When a surface Pd atom (bonded to 9 Pd, and to C of the adsorbate; 0.2 Å above the adsorbate-free surface's top heavy atom) beside intact adsorbed pyridine on adsorbate-free Pd (111) facet (surface coverage 0.95 nm⁻²) is calculated with r2SCAN+rVV10, the shortest bond length Pd-Pd is 2.76 Å, the longest bond length Pd-Pd is 2.86 Å and the bond length Pd-C (to the adsorbate) is 2.19 Å.